Calculated properties

hexagonal gallium nitride, boron-manganese pair (B_Ga–Mn_Ga), charge 0, C1 symmetry, local vibrational mode: the 4th highest of 9, mostly of atoms other than the defect's B, in a phonon gap
functional: DFT (r2SCAN)
mode kinetic energy fraction on the top contributor of 3 nearby N atoms: 0.17
normalized kinetic energy distribution (KED) weight in the mode for a neighboring N atom 1.66 Å away from the defect's B: 0.15
normalized kinetic energy distribution (KED) weight in the mode for a neighboring N atom 1.62 Å away from the defect's B: 0.14
normalized kinetic energy distribution (KED) weight of the N atom contributing 2nd most to the mode out of 3 nearby: 0.12
normalised kinetic energy distribution (KED) weight of the N atom contributing 3rd most to the mode out of 3 nearby: 0.12
normalized kinetic energy distribution (KED) weight in the mode for a neighboring N atom 1.68 Å away from the defect's B: 0.04

Si dangling bond back-bonded to one Ge, one O and one Si near the interface of HfO2/SiO2 on Si0.75Ge0.25(001) pseudomorphically strained to Si, 0.6 Å into the Si0.75Ge0.25 from interface 1, the upper (001) face of Si0.75Ge0.25 against SiO2, total charge 0, reaction: Si• + H2O → Si-OH + H
functional: LC-ωPBE
remark: one path at one site in one model; the released atom ends up bonded, not free; an end point may not be fully relaxed; the path dips below its end; the products have a lower arrangement; not checked against measurements
reverse activation energy: 0.79 eV

gaseous SiMe2(NHSiMe3), name: dimethyl(trimethylsilylamido)silicon
functional: binary-encounter-Bethe (BEB) theory on G0W0 levels//ωB97X-D3(BJ)
remark: not checked against measurements
electron-impact TICS at 50 eV: 25.0 Å²
electron-impact TICS at 70 eV: 25.9 Å²
electron-impact TICS at 100 eV: 24.7 Å²
electron-impact TICS at 200 eV: 19.0 Å²
electron-impact TICS at 500 eV: 10.9 Å²
electron-impact TICS at 1000 eV: 6.53 Å²

H-saturated Si(100)-2×1 (two H per dimer, one on each Si), band of the C-C stretch of CH3 bonded to C (mixed with the rock of CH3 bonded to C; the higher in wavenumber of 2 such; one mode per cell) at the reacting site after the step Si-H* + Hf(NEtMe)4 → Si-NEtMe* + HfH(NEtMe)3, computational cell 1.2 nm² in area
functional: DFT-PBEsol
remark: not checked against measurements; the product may have lower forms
integrated IR absorption intensity per cell, polarised along the surface normal: 0.1 km/mol

Cl_N in the TiN(001)/a-HfO2/TiN(001) stack, site in the electrode's interface layer (interface 1), CN(Ti) = 5, 8.6×10¹³ cm⁻²
functional: DFT (r2SCAN)
remark: one site in one model; not checked against measurements
ΔE_f at the gate-electrode Fermi level, Cl2 and N2 molecules as references: 1.73 eV

tantalum hemicarbide (P-3m1, trigonal), interstitial oxygen (O_i) diffusion, along [001], the slowest diffusion direction
functional: RPBE + harmonic transition-state theory on rescaled r2SCAN geometries and vibrations
remark: not checked against measurements; one saddle of the network is mostly a move of host atoms, with an assumed prefactor
base-10 logarithm of the diffusivity D (m²/s) at 100 °C: -63.2
base-10 logarithm of the diffusivity D (m²/s) at 400 °C: -37.3
base-10 logarithm of the diffusivity D (m²/s) at 800 °C: -25.4
activation energy for diffusion from the Arrhenius slope at 400 °C: 4.30 eV
common logarithm of the diffusion frequency factor D₀ in m²/s at 400 °C: -5.1

tetragonal (P42/nmc) ZrO2 with Ba on 3.12% of the cation sites and W on 3.12% of the cation sites, stress-free, one quasi-random Zr30BaWO64 cell
functional: DFT-PBEsol
remark: the same calculation in r2SCAN+rVV10 missed its lab check
ΔE relative to the polar Pca2_1 phase: 10.4 meV per formula unit

molybdenite (molybdenum disulfide) (P63/mmc, hexagonal), carbon-vacancy pair (C_S–Va_S), 2H, exp. lattice, Q = -1, Cs symmetry, only slightly lower than C3v
functional: RPBE
⟨d(C–Mo)⟩ over 3 Mo neighbors of the defect C: 1.969 Å

otherwise clean Si(001)-2×1, with one C atom in the nearest like top site that isn't bonded to the site, reaction SiH2Cl* → SiH2* + Cl* (decomposition of an adsorbed fragment; the group's Cl moves to a surface Si atom that is three or more bonds from its site, and its Si atom bonds to a surface Si atom that is two bonds from its site) at the two atoms of one dimer (Si-SiH2Cl and Si-Cl), 2.36 nm² cell
functional: transition-state theory on RPBE//r2SCAN+rVV10
remark: r2SCAN+rVV10 missed its lab check on barriers; a state with two lone dangling bonds may have a lower, spin-polarized form; the reference surface relaxed to a lower form
log10 of the rate constant in s⁻¹ at 400 °C: 6.1
log10 of the rate constant in s⁻¹ at 600 °C: 7.5
log10 of the rate constant in s⁻¹ at 800 °C: 8.3
log10 of the rate constant in s⁻¹ at 1000 °C: 8.9

amorphous oxide with a metal composition of In:Ga:Zn = 3:2:1, O atom (bonded to 2 In, 1 Ga and 1 Zn at 1.93 to 2.17 Å), non-defective cell, melt-quench realization 3
functional: r2SCAN with semicore states
remark: such values missed their lab check; a learned potential made the glass
oxygen-17 quadrupolar coupling C_Q: 2.64 MHz

interstitial yttrium impurity in amorphous hydrogenated silicon-rich nitride (SiN:H, 13% H), charge state q = +1, lowest-energy site per supercell, averaged over supercells
functional: DFT (r2SCAN)
remark: the glass is a bond-switching model
total magnetic moment: 0.0 μ_B

bare Ru(0001), band of the symmetric Ru-C stretch of CH bonded to two C and Ru (one mode per cell) at the reacting site after the step RuCp2 → C10H9Ru* + H* (RuCp2 dissociates at a C-H bond of a ring), 1.0 nm² cell
functional: rev-vdW-DF2
remark: such values missed their lab check in r2SCAN+rVV10; the product may have lower forms
harmonic vibrational frequency: 334 cm⁻¹

reaction AlH(acac)* → AlH* + acac* on Al/Cu-terminated η2-CuAl(001) (axes b < c < a), acac: acetylacetonate
functional: RPBE//rev-vdW-DF2
remark: this method puts whole depositions too far uphill
reaction energy E_rxn, non-interacting separate adsorbates: 0.43 eV

uncovered (110) face of tantalum, C atom (bonded to O and Mo, and to 3 Ta of the surface; one of 4 alike) of intact adsorbed Mo(CO)6, coverage = 0.81/nm2
functional: r2SCAN+rVV10
C–O bond length: 1.39 Å
C–Mo bond length: 2.33 Å
shortest C–Ta bond length to the surface: 2.10 Å
max. C-Ta bond length (adsorbate-substrate): 2.31 Å
perpendicular height above the outermost heavy atom of the adsorbate-free substrate: 1.4 Å

ordered Hf0.5Zr0.5O2 (Pc, monoclinic), magnesium-hydrogen pair (Mg_Hf–H_i), net magnetization 1 μB (q = +2), 0 μB (q = +1), metastable geometry for q = +1
functional: DD-r2SCAN
remark: such values missed their lab check
energy of the effective phonon mode at charge +2, 1D configuration coordinate for the +2/+1 transition: 31 meV
structural relaxation energy of the q = +1 state from the atomic positions of the q = +2 state: 1.42 eV
Huang–Rhys factor for lattice relaxation after the charge-state change +2 → +1, evaluated in charge state +1: 37
energy of the effective phonon mode at charge +1, 1D configuration coordinate for the +2/+1 transition: 33 meV
emission bandwidth at 0 K for electron capture by a center of charge +2: 0.56 eV

monoclinic hafnium oxide (P21/c, monoclinic), calcium-copper pair (Ca_Hf–Cu_i), charge +2, spin 1/2, about C1 symmetry, nucleus: O with 3 Hf at 2.02 to 2.11 Å, 4.91 Å from the atom with the most spin
functional: r2SCAN on HSE06 geometries
remark: in a test radical the isotropic part was over 25% off the all-electron value
isotropic part of the ¹⁷O hyperfine tensor: -5.28 MHz
anisotropic part b of the ¹⁷O hyperfine interaction (A∥ = a_iso + 2b): -5.36 MHz